DFT results

r2SCAN+D3(BJ) gives ordered BeTe0.5S0.5 (P2/m) a heat of formation of -0.70 eV/atom.
SevenNet-0+D3(BJ) (machine-learned potential) predicts that Ba2CaB2Se4O2 (P-1) has a B0 of 33 GPa.
MACE-MPA-0 (machine-learned potential) gives the strontium zinc gallium silicide SrZn2GaSi (I4mm) a heat of formation of -0.36 eV/atom.
MS0 gives HgMg3TeSe3 (R3m) a heat of formation of -1.01 eV/atom.